Computed values

crystal & case & functional & remark & result \\
\hline
5-layer stack of WS2 in AbA BcB CbC BcB CbC stacking & stacking listed bottom to top, anions in uppercase & rev-vdW-DF2 with spin-orbit coupling & not checked against measurements & E_C − E_vac,top at 0.53 of the Γ→K path -4.375 eV; projected weight of the lowest-energy conduction band state on layer 1 from the bottom 24 %; projected weight of the lowest-energy conduction band state on layer 2 from the bottom 33 %; projected weight of the lowest-energy conduction band state on layer 3 from the bottom 17 %; projected weight of the lowest-energy conduction band state on layer 4 from the bottom 22 %; projected weight of the lowest-energy conduction band state on layer 5 from the bottom 4 % \\
5-layer stack of BN in Ab Ba Cb Ba Ab stacking & stacking listed bottom to top, anions in uppercase & rev-vdW-DF2 with spin-orbit coupling & not checked against measurements & M-valley conduction band edge E_c relative to the vacuum level on the upper side -1.770 eV; projected weight of the lowest-energy conduction band state on layer 1 from the bottom 14 %; projected weight of the lowest-energy conduction band state on layer 2 from the bottom 24 %; projected weight of the lowest-energy conduction band state on layer 3 from the bottom 23 %; projected weight of the lowest-energy conduction band state on layer 4 from the bottom 24 %; projected weight of the lowest-energy conduction band state on layer 5 from the bottom 14 % \\
5-layer WSe₂ with AbA CaC AbA CaC AbA stacking & stacking listed bottom to top, anions in uppercase & r2SCAN+rVV10 & not checked against measurements & E_C − E_vac,top at 0.56 of the Γ→K path -3.836 eV; projected weight of the lowest-energy conduction band state on layer 1 from the bottom 8 %; projected weight of the lowest-energy conduction band state on layer 2 from the bottom 27 %; projected weight of the lowest-energy conduction band state on layer 3 from the bottom 29 %; projected weight of the lowest-energy conduction band state on layer 4 from the bottom 27 %; projected weight of the lowest-energy conduction band state on layer 5 from the bottom 8 % \\
5-layer stack of MoS2 in AbA BcB CaC BcB AbA stacking & stacking listed bottom to top, anions in uppercase & r2SCAN+rVV10 & not checked against measurements & K-point conduction-band minimum (CBM) measured from the upper-surface vacuum level -4.383 eV; projected weight of the lowest-energy conduction band state on layer 1 from the bottom 50 %; projected weight of the lowest-energy conduction band state on layer 2 from the bottom 0.00 %; projected weight of the lowest-energy conduction band state on layer 3 from the bottom 0.00 %; projected weight of the lowest-energy conduction band state on layer 4 from the bottom 0.00 %; projected weight of the lowest-energy conduction band state on layer 5 from the bottom 50 % \\